First-principles data

Calculations on Ag4In4Se5S3 in P1 (+2% biaxial strain in the (001) plane, other dimensions held) with HSE06 yield a mean nearest-neighbor separation of 2.565 Å, a minimum first-shell distance around S of 2.495 Å and a maximum first-shell S–neighbour separation r_max of 2.652 Å.

With r2SCAN, we obtain for MgZn3Se2Te2 in Cmmm (in the unit cell of MgCd3Se2Te2) a mean nearest-neighbor separation of 2.805 Å and an average distance from the Zn site to its 6 nearest neighbors of 2.935 Å.

With HSE06, we obtain for BeCN2 in I-42d (ε_biax = +1.5% in the (001) plane, all other strains zero) a mean nearest-neighbor separation of 1.350 Å, a minimum first-shell distance around C of 1.220 Å and a maximum first-shell C–neighbour separation r_max of 1.220 Å.

Calculations on Mg2Cd2HgTe5 in Cm (ε_biax = +2% in the (001) plane, all other strains zero) with r2SCAN yield a mean nearest-neighbor separation of 2.845 Å, a minimum first-shell distance around Cd of 2.867 Å and a maximum first-shell Cd–neighbour separation r_max of 2.881 Å.

With r2SCAN, we obtain for Ti2Fe2Rh2GaAl in P-4m2 (+2.25% [100]/[001] shear strain) a mean nearest-neighbor separation of 2.533 Å, a minimum first-shell distance around Rh of 2.536 Å and a maximum first-shell Rh–neighbour separation r_max of 2.596 Å.

With r2SCAN, we obtain for SrCrO4 in Pnma (on the lattice of BaCrO4) a mean nearest-neighbor separation of 1.819 Å and an average distance from the Sr site to its 12 nearest neighbors of 2.973 Å.

With PBEsol, we obtain for Cs2SnGeI6 in R3m (+2% uniaxial strain along [11-20], other dimensions held) a mean nearest-neighbor separation of 3.192 Å, a minimum first-shell distance around Sn of 3.015 Å and a maximum first-shell Sn–neighbour separation r_max of 3.160 Å.

Calculations on C6H17SbN2O5 in P-1 (on the lattice of C6H17AsN2O5) with HSE06+D3 yield a mean nearest-neighbor separation of 1.132 Å and an average distance from the Sb site to its 4 nearest neighbors of 1.876 Å.

Calculations on Cr6IrRh in Pm-3 (ε_biax = +2% in the (001) plane, all other strains zero) with r2SCAN yield a mean nearest-neighbor separation of 2.370 Å, a minimum first-shell distance around Ir of 2.586 Å and a maximum first-shell Ir–neighbour separation r_max of 2.608 Å.

Calculations on Na2CoF2Cl2 in C2/m (90° magnetic spiral) with PBEsol yield a mean nearest-neighbor separation of 2.174 Å.

Calculations on RbPbCl3 in R-3c (in the unit cell of RbPbBr3) with HSE06 yield a mean nearest-neighbor separation of 3.105 Å and an average distance from the Cl site to its 2 nearest neighbors of 2.984 Å.

With r2SCAN, we obtain for Zn2In2As2SeS in Pm (+2.25% [100]/[010] shear strain) a mean nearest-neighbor separation of 2.479 Å, a minimum first-shell distance around Zn of 2.420 Å and a maximum first-shell Zn–neighbour separation r_max of 2.584 Å.